Computed values

hydroxylated α-Al2O3(0001), with 15.3 bridging OH per nm², reaction O-H* + Al(acac)3 → O-Al(acac)2* + Hacac (first ligand exchange), 1.37 nm² cell by r2SCAN+rVV10 (remark: crowded by its periodic images; other bonds change too; charges from the smooth valence density) -> QTAIM charge on the reacting H atom at the transition state 0.66 e, QTAIM charge on the reacting Al atom at the transition state 2.54 e